Compound	Space group	System	Theory	Remark	Hf-177 isotropic HFCC [MHz]	b(¹⁷⁷Hf) in A∥ = a + 2b [MHz]
monoclinic HfO2	P21/c	C on O's site next to interstitial H, charge 0, spin 1/2, on the O site with 3 Hf at a mean 2.08 Å, about C1 symmetry, nucleus: Hf with 6 O at 2.08 to 2.21 Å, 1 C at 2.18 Å and 1 H at 2.24 Å, 2.18 Å from the atom with the most spin	r2SCAN on HSE06 geometries	this charge is never the stable one; the isotropic part lacks core polarization	19.1	3.43